the reaction Ir(acac)3* + O* → Ir(CH3C(O)CC(CH3)O)(acac)2* + OH* on Ir(111) precovered with 5.0 O per nm² (1.61 nm² cell, acac: acetylacetonate) was studied in harmonic transition-state theory on optB88-vdW//rev-vdW-DF2 (remark: the same calculation in rev-vdW-DF2 missed its lab check on clean surfaces' barriers; the barrier may be too high, as the path starts above the reactants' lowest state; may be too fast, as any rise to the separated fragments isn't counted), where its log10(kf/s⁻¹) at 200 °C, per site at unit coverages equals 5.9, its log10(kf/s⁻¹) at 300 °C, per site at unit coverages equals 7.3 and its log10(kf/s⁻¹) at 400 °C, per site at unit coverages equals 8.3. CH2CO(a) → CH2(a) + CO(a) on the ruthenium (10-11) surface was studied in harmonic transition-state theory on RPBE//rev-vdW-DF2 (remark: the saddle is mainly another motion than the bond's breaking), where its base-10 logarithm of the forward reaction rate constant in s⁻¹ at 200 °C equals 6.9, its base-10 logarithm of the forward reaction rate constant in s⁻¹ at 300 °C equals 8.1, its base-10 logarithm of the forward reaction rate constant in s⁻¹ at 400 °C equals 9.0, its log10 of the reverse rate constant in s⁻¹ at 300 °C, per site at unit coverages equals 0.0 and its log10 of the probability of reaction per surface impingement from the gas at 300 °C equals 0.0. the reaction SiHCl3* → SiCl3* + H* on Si-terminated Mo5Si3(110) was studied in harmonic transition-state theory on RPBE//rev-vdW-DF2 (remark: the saddle is mainly another motion than the bond's breaking; the reactant is unbound in this method, so this means little), where its base-10 logarithm of the forward reaction rate constant in s⁻¹ at 200 °C equals 10.0, its base-10 logarithm of the forward reaction rate constant in s⁻¹ at 300 °C equals 10.4 and its base-10 logarithm of the forward reaction rate constant in s⁻¹ at 400 °C equals 10.6. Within harmonic transition-state theory on RPBE//rev-vdW-DF2, the conversion of adsorbed CHCHCHCHCH and adsorbed oxygen into adsorbed CHCHCHCHC and adsorbed OH on W(110) is found to have a log10(kf/s⁻¹) at 200 °C, per site at unit coverages of 0.6, a log10(kf/s⁻¹) at 300 °C, per site at unit coverages of 2.8, a log10(kf/s⁻¹) at 400 °C, per site at unit coverages of 4.3 and a log10 of the reverse rate constant in s⁻¹ at 300 °C, per site at unit coverages of 8.2. the reaction Ta(HCl)(NH)Cl3* → Ta(NH)Cl3* + HCl* on N-terminated ε-TaN(10-11) was studied in harmonic transition-state theory on r2SCAN+rVV10//rev-vdW-DF2 (remark: the same calculation in rev-vdW-DF2 missed its lab check on barriers; a reactant or product has no intact minimum), where its base-10 logarithm of the forward reaction rate constant in s⁻¹ at 200 °C equals 12.3, its base-10 logarithm of the forward reaction rate constant in s⁻¹ at 300 °C equals 12.4 and its base-10 logarithm of the forward reaction rate constant in s⁻¹ at 400 °C equals 12.5. Within harmonic transition-state theory on RPBE//rev-vdW-DF2, *Mo(NH)Br2 + *H → *Mo(NH)Br + *HBr over Mo/N-terminated β-phase Mo2N(001) (remark: close to its periodic image, so may depend on the cell's size; probably too high; no saddle, and the path may rise further) is found to have a log10(kf/s⁻¹) at 200 °C, per site at unit coverages of -7.6, a log10(kf/s⁻¹) at 300 °C, per site at unit coverages of -3.7, a log10(kf/s⁻¹) at 400 °C, per site at unit coverages of -0.9 and a log10 of the reverse rate constant in s⁻¹ at 300 °C, per site at unit coverages of 6.7. Within harmonic transition-state theory on RPBE//rev-vdW-DF2, the Al–I scission reaction Al(C5H7O2)I2* → Al(C5H7O2)I* + I* (C5H7O2 = acac) on Al/Co-terminated CoAl(110) (acac: acetylacetonate) (remark: an adsorbate has partly split; the barrier may be far too high, as the path may not begin at the reactant's lowest pose) is found to have a base-10 logarithm of the forward reaction rate constant in s⁻¹ at 200 °C of -9.5, a base-10 logarithm of the forward reaction rate constant in s⁻¹ at 300 °C of -5.9 and a base-10 logarithm of the forward reaction rate constant in s⁻¹ at 400 °C of -3.4. Within harmonic transition-state theory on RPBE//rev-vdW-DF2, the reaction Ni(CH2CHCH2)(Cp)* → Ni(CH2CHCH)(Cp)* + H* on Si-terminated NiSi2(111) is found to have a base-10 logarithm of the forward reaction rate constant in s⁻¹ at 200 °C of -0.7, a base-10 logarithm of the forward reaction rate constant in s⁻¹ at 300 °C of 1.7, a base-10 logarithm of the forward reaction rate constant in s⁻¹ at 400 °C of 3.4, a log10 of the reverse rate constant in s⁻¹ at 300 °C, per site at unit coverages of -0.3 and a log10 of the probability of reaction per surface impingement from the gas at 300 °C of -13.1. the reaction CH3CCH* → CH2CCH* + H* on Mo(110) was studied in harmonic transition-state theory on RPBE//rev-vdW-DF2, where its base-10 logarithm of the forward reaction rate constant in s⁻¹ at 200 °C equals 6.0, its base-10 logarithm of the forward reaction rate constant in s⁻¹ at 300 °C equals 7.2, its base-10 logarithm of the forward reaction rate constant in s⁻¹ at 400 °C equals 8.1, its log10 of the reverse rate constant in s⁻¹ at 300 °C, per site at unit coverages equals 8.2 and its log10 of the probability of reaction per surface impingement from the gas at 300 °C equals 0.0. Within harmonic transition-state theory on r2SCAN+rVV10//rev-vdW-DF2, the reaction SiH3SiH2SiH2* → SiH3SiH2* + SiH2* on Ni-terminated δ-Ni2Si(100) (axes b < a < c) (remark: the same calculation in rev-vdW-DF2 missed its lab check on barriers; an adsorbate has partly split; only an estimate, as no saddle converged) is found to have a base-10 logarithm of the forward reaction rate constant in s⁻¹ at 200 °C of 7.3, a base-10 logarithm of the forward reaction rate constant in s⁻¹ at 300 °C of 8.4 and a base-10 logarithm of the forward reaction rate constant in s⁻¹ at 400 °C of 9.1. Al(C2H5)2Cl* dissociation to Al(C2H5)2* + Cl* on the IrAl(110) surface exposing both Al and Ir was studied in harmonic transition-state theory on r2SCAN+rVV10//rev-vdW-DF2 (remark: the same calculation in rev-vdW-DF2 missed its lab check on barriers), where its base-10 logarithm of the forward reaction rate constant in s⁻¹ at 200 °C equals 10.6, its base-10 logarithm of the forward reaction rate constant in s⁻¹ at 300 °C equals 11.0, its base-10 logarithm of the forward reaction rate constant in s⁻¹ at 400 °C equals 11.2, its log10 of the reverse rate constant in s⁻¹ at 300 °C, per site at unit coverages equals 11.6 and its log10 of the probability of reaction per surface impingement from the gas at 300 °C equals 0.0. SiH2OH* → SiH2* + OH* on the Si-terminated (10-11) surface of hexagonal MoSi2 was studied in harmonic transition-state theory on RPBE//rev-vdW-DF2 (remark: the surface itself rearranges), where its base-10 logarithm of the forward reaction rate constant in s⁻¹ at 200 °C equals 12.9, its base-10 logarithm of the forward reaction rate constant in s⁻¹ at 300 °C equals 13.0 and its base-10 logarithm of the forward reaction rate constant in s⁻¹ at 400 °C equals 13.1. the reaction Al(CH3)Cl2* → AlCl2* + CH3* on Cu(111) was studied in harmonic transition-state theory on rev-vdW-DF2 (remark: this method missed its lab check on barriers), where its base-10 logarithm of the forward reaction rate constant in s⁻¹ at 200 °C equals 5.0, its base-10 logarithm of the forward reaction rate constant in s⁻¹ at 300 °C equals 6.3, its base-10 logarithm of the forward reaction rate constant in s⁻¹ at 400 °C equals 7.2, its log10 of the reverse rate constant in s⁻¹ at 300 °C, per site at unit coverages equals 10.6 and its log10 of the probability of reaction per surface impingement from the gas at 300 °C equals -0.5. the MoF6* + H* -> MoF5* + HF* step on the Si-terminated Mo3Si(110) slab was studied in harmonic transition-state theory on RPBE//rev-vdW-DF2, where its log10(kf/s⁻¹) at 200 °C, per site at unit coverages equals -5.3, its log10(kf/s⁻¹) at 300 °C, per site at unit coverages equals -2.1, its log10(kf/s⁻¹) at 400 °C, per site at unit coverages equals 0.2 and its log10 of the reverse rate constant in s⁻¹ at 300 °C, per site at unit coverages equals -0.1. Within harmonic transition-state theory on r2SCAN+rVV10//rev-vdW-DF2, the carbon-depositing step CH2C* → CH2* + C* on aluminum-terminated RuAl(100) (remark: the same calculation in rev-vdW-DF2 missed its lab check on barriers) is found to have a base-10 logarithm of the forward reaction rate constant in s⁻¹ at 200 °C of -6.9, a base-10 logarithm of the forward reaction rate constant in s⁻¹ at 300 °C of -3.4, a base-10 logarithm of the forward reaction rate constant in s⁻¹ at 400 °C of -1.0 and a log10 of the reverse rate constant in s⁻¹ at 300 °C, per site at unit coverages of 3.2. Within harmonic transition-state theory on RPBE//rev-vdW-DF2, the reaction Co(EtCp)2* → Co(cyclo[C(CHCH3)CHCHCHCH])(EtCp)* + H* on Si-terminated CoSi2(111) (remark: the barrier may be too low, as DFT didn't follow the whole path) is found to have a base-10 logarithm of the forward reaction rate constant in s⁻¹ at 200 °C of -2.3, a base-10 logarithm of the forward reaction rate constant in s⁻¹ at 300 °C of 0.3, a base-10 logarithm of the forward reaction rate constant in s⁻¹ at 400 °C of 2.2, a log10 of the reverse rate constant in s⁻¹ at 300 °C, per site at unit coverages of 2.6 and a log10 of the probability of reaction per surface impingement from the gas at 300 °C of -15.1. Within harmonic transition-state theory on optB88-vdW//rev-vdW-DF2, the reaction WBr3* → WBr2* + Br* on Si-terminated tetragonal WSi2(112) (remark: the same calculation in rev-vdW-DF2 missed its lab check on barriers) is found to have a base-10 logarithm of the forward reaction rate constant in s⁻¹ at 200 °C of 10.4, a base-10 logarithm of the forward reaction rate constant in s⁻¹ at 300 °C of 10.8, a base-10 logarithm of the forward reaction rate constant in s⁻¹ at 400 °C of 11.0 and a log10 of the reverse rate constant in s⁻¹ at 300 °C, per site at unit coverages of 8.1. Within harmonic transition-state theory on r2SCAN+rVV10//rev-vdW-DF2, the reaction SiCl2CH3* → SiClCH3* + Cl* on Si-terminated ZrSi2(021) (axes c < a < b) (remark: the same calculation in rev-vdW-DF2 missed its lab check on barriers; the barrier may be too low, as DFT didn't follow the whole path) is found to have a base-10 logarithm of the forward reaction rate constant in s⁻¹ at 200 °C of 6.5, a base-10 logarithm of the forward reaction rate constant in s⁻¹ at 300 °C of 7.6, a base-10 logarithm of the forward reaction rate constant in s⁻¹ at 400 °C of 8.3 and a log10 of the reverse rate constant in s⁻¹ at 300 °C, per site at unit coverages of 2.2. BBB* dissociation to B2* + B* on the NiSi(111) surface exposing both Ni and Si was studied in harmonic transition-state theory on r2SCAN+rVV10//rev-vdW-DF2 (remark: the same calculation in rev-vdW-DF2 missed its lab check on barriers; the surface itself rearranges; the saddle has no imaginary mode on a rigid slab; the barrier may be too low, as DFT didn't follow the whole path), where its base-10 logarithm of the forward reaction rate constant in s⁻¹ at 200 °C equals 4.9, its base-10 logarithm of the forward reaction rate constant in s⁻¹ at 300 °C equals 6.3 and its base-10 logarithm of the forward reaction rate constant in s⁻¹ at 400 °C equals 7.3. the elementary step HCOOH* → HCOO* + H* on Cl-covered Rh(111) with 6.0 preadsorbed Cl atoms per nm² (slab area 1.01 × 10⁻¹⁴ cm² per cell) was studied in harmonic transition-state theory on optB88-vdW//rev-vdW-DF2 (remark: the same calculation in rev-vdW-DF2 missed its lab check on clean surfaces' barriers), where its base-10 logarithm of the forward reaction rate constant in s⁻¹ at 200 °C equals 8.6, its base-10 logarithm of the forward reaction rate constant in s⁻¹ at 300 °C equals 9.4, its base-10 logarithm of the forward reaction rate constant in s⁻¹ at 400 °C equals 9.9 and its log10 of the reverse rate constant in s⁻¹ at 300 °C, per site at unit coverages equals 7.8. the reaction of Si2H6* with Cl* to form SiH3SiH2* and HCl* on Si-terminated C49-TiSi2(021) (cell with a < c < b) was studied in harmonic transition-state theory on optB88-vdW//rev-vdW-DF2 (remark: the same calculation in rev-vdW-DF2 missed its lab check on barriers; DFT didn't follow the whole path), where its log10(kf/s⁻¹) at 200 °C, per site at unit coverages equals 3.2, its log10(kf/s⁻¹) at 300 °C, per site at unit coverages equals 4.9, its log10(kf/s⁻¹) at 400 °C, per site at unit coverages equals 6.1 and its log10 of the reverse rate constant in s⁻¹ at 300 °C, per site at unit coverages equals 10.1. Within harmonic transition-state theory on optB88-vdW//rev-vdW-DF2, AlClI* dissociation to AlI* + Cl* on the RhAl(110) surface exposing both Al and Rh (remark: the same calculation in rev-vdW-DF2 missed its lab check on barriers; a pose with a barely broken bond is lower; a lower path, on which other bonds change too, may exist) is found to have a base-10 logarithm of the forward reaction rate constant in s⁻¹ at 200 °C of 6.4, a base-10 logarithm of the forward reaction rate constant in s⁻¹ at 300 °C of 7.4 and a base-10 logarithm of the forward reaction rate constant in s⁻¹ at 400 °C of 8.1. Within harmonic transition-state theory on RPBE//rev-vdW-DF2, CH3N(C)CHCN(C)CH3(a) → CH3N(C)CHC(a) + CH3NC(a) on the cobalt (0001) surface is found to have a base-10 logarithm of the forward reaction rate constant in s⁻¹ at 200 °C of 4.1, a base-10 logarithm of the forward reaction rate constant in s⁻¹ at 300 °C of 5.7, a base-10 logarithm of the forward reaction rate constant in s⁻¹ at 400 °C of 6.8 and a log10 of the reverse rate constant in s⁻¹ at 300 °C, per site at unit coverages of 0.5. the surface reaction SiH_ads → H_ads + Si_ads on the Si termination of PtSi(011) (unit cell with b < a < c) was studied in harmonic transition-state theory on optB88-vdW//rev-vdW-DF2 (remark: the same calculation in rev-vdW-DF2 missed its lab check on barriers), where its base-10 logarithm of the forward reaction rate constant in s⁻¹ at 200 °C equals 8.8, its base-10 logarithm of the forward reaction rate constant in s⁻¹ at 300 °C equals 9.6, its base-10 logarithm of the forward reaction rate constant in s⁻¹ at 400 °C equals 10.1 and its log10 of the reverse rate constant in s⁻¹ at 300 °C, per site at unit coverages equals 6.8. Within harmonic transition-state theory on RPBE//rev-vdW-DF2, the reaction Ni(EtCp)* → Ni(cyclo[C(CHCH3)CHCHCHCH])* + H* on Ni(111) is found to have a base-10 logarithm of the forward reaction rate constant in s⁻¹ at 200 °C of 2.5, a base-10 logarithm of the forward reaction rate constant in s⁻¹ at 300 °C of 4.2, a base-10 logarithm of the forward reaction rate constant in s⁻¹ at 400 °C of 5.5 and a log10 of the reverse rate constant in s⁻¹ at 300 °C, per site at unit coverages of 11.4. Within harmonic transition-state theory on optB88-vdW//rev-vdW-DF2, the reaction Ti(CH3CH(CH3)O)N* → TiN* + CH3CH(CH3)O* on N/Ti-terminated TiN(100) (remark: the same calculation in rev-vdW-DF2 missed its lab check on barriers) is found to have a base-10 logarithm of the forward reaction rate constant in s⁻¹ at 200 °C of -4.3, a base-10 logarithm of the forward reaction rate constant in s⁻¹ at 300 °C of -1.3, a base-10 logarithm of the forward reaction rate constant in s⁻¹ at 400 °C of 0.8 and a log10 of the reverse rate constant in s⁻¹ at 300 °C, per site at unit coverages of 8.5. Within harmonic transition-state theory on rev-vdW-DF2, splitting of chemisorbed Nb(CH3)3Cl2 into adsorbed Nb(CH2)(CH3)2Cl2 and a hydrogen adatom on Si-terminated NbSi2(10-12) (remark: this method missed its lab check on barriers; the barrier may be too low, as DFT didn't follow the whole path) is found to have a base-10 logarithm of the forward reaction rate constant in s⁻¹ at 200 °C of 9.0, a base-10 logarithm of the forward reaction rate constant in s⁻¹ at 300 °C of 9.7, a base-10 logarithm of the forward reaction rate constant in s⁻¹ at 400 °C of 10.2 and a log10 of the probability of reaction per surface impingement from the gas at 300 °C of 0.0. the TaCl2* + H* -> TaCl* + HCl* step on the Al-terminated Al3Ta(110) slab was studied in harmonic transition-state theory on r2SCAN+rVV10//rev-vdW-DF2 (remark: the same calculation in rev-vdW-DF2 missed its lab check on barriers; only an estimate, as no saddle converged), where its log10(kf/s⁻¹) at 200 °C, per site at unit coverages equals -8.0, its log10(kf/s⁻¹) at 300 °C, per site at unit coverages equals -4.1, its log10(kf/s⁻¹) at 400 °C, per site at unit coverages equals -1.3 and its log10 of the reverse rate constant in s⁻¹ at 300 °C, per site at unit coverages equals 9.9. H loss from cyclo[CH2CH2CH2CH2CH2]* to the surface, giving cyclo[CH2CH2CH2CH2CH]* + H*, on Al/Ni-terminated NiAl(110) was studied in harmonic transition-state theory on RPBE//rev-vdW-DF2 (remark: the reactant is unbound in this method, so this means little), where its base-10 logarithm of the forward reaction rate constant in s⁻¹ at 200 °C equals -4.0, its base-10 logarithm of the forward reaction rate constant in s⁻¹ at 300 °C equals -1.2 and its base-10 logarithm of the forward reaction rate constant in s⁻¹ at 400 °C equals 0.8. the splitting of adsorbed SiH3Cl into adsorbed SiH2Cl and one hydrogen adatom on the silicon-terminated (210) face of HfSi (axis lengths b < c < a) was studied in harmonic transition-state theory on r2SCAN+rVV10//rev-vdW-DF2 (remark: the same calculation in rev-vdW-DF2 missed its lab check on barriers; it probably has a faster way to split), where its base-10 logarithm of the forward reaction rate constant in s⁻¹ at 200 °C equals 10.7, its base-10 logarithm of the forward reaction rate constant in s⁻¹ at 300 °C equals 11.2, its base-10 logarithm of the forward reaction rate constant in s⁻¹ at 400 °C equals 11.6, its log10 of the reverse rate constant in s⁻¹ at 300 °C, per site at unit coverages equals 11.1 and its log10 of the probability of reaction per surface impingement from the gas at 300 °C equals 0.0.